Simulation summary

We ran HSE06 at r2SCAN's lattice on a scandium-on-hafnium substitution adjacent to a carbon-on-oxygen substitution (Sc_Hf–C_O) in monoclinic hafnium oxide (charge +2, at a 3-fold site of O, C1 symmetry, local vibrational mode: the highest of 2, mainly a stretch of O-C) (remark: its lab check passed, but had no case like this) and found that its harm. freq. is 1130 cm⁻¹.
We ran rev-vdW-DF2 on the band of the rock of SiH2 bonded to C and Ge (mixed with the rock of CH3 bonded to Si; one mode per cell) at the reacting site after the step SiH3CH3(g) → SiH2CH3* + H* (at the two atoms of one dimer (bare Si and bare Ge)) on silicon (001) (clean, 2x1 reconstruction) (A_cell = 2.4 nm²) (remark: the product may have lower forms) and found that its harm. freq. is 427 cm⁻¹.
We ran r²SCAN on Ge on Si's site next to interstitial H in α-quartz SiO2 [P3221] (charge -1, C1 symmetry, local vibrational mode: the 2nd highest of 2, a bend or wag of H across its bond to O, in a phonon gap) (remark: its lab check passed, but had no case like this; the structure may be metastable in r2SCAN) and found that its harm. freq. is 962 cm⁻¹ and its harmonic vibrational frequency with ¹⁸O substituted for ¹⁶O at an O site 0.98 Å from the defect H atom is 944 cm⁻¹.
We ran r2SCAN+rVV10 on the band of the rock of SiH3 bonded to N (the lower in wavenumber of 2 such; one mode per cell) at the reacting site after the step N-H* + SiH3(NiPr2) → N-SiH3* + HNiPr2 on NH2/NH-terminated β-Si3N4(0001) (6.0 NH2 nm⁻², 6.0 NH nm⁻²) (A_cell = 1.5 nm²) (remark: such values missed their lab check in r2SCAN+rVV10; the product may have lower forms) and found that its harm. freq. is 727 cm⁻¹ and its harmonic wavenumber after deuteration (H → D) is 545 cm⁻¹.
We ran r²SCAN on a magnesium-on-aluminum substitution adjacent to a carbon-on-aluminum substitution (Mg_Al–C_Al) in sapphire (alumina) (charge 0, C1 symmetry, local vibrational mode: the 2nd highest of 3) (remark: its lab check passed, but had no case like this) and found that its harm. freq. is 1358 cm⁻¹ and its harmonic vibrational wavenumber after ¹²C → ¹³C isotopic substitution of the defect's C is 1319 cm⁻¹.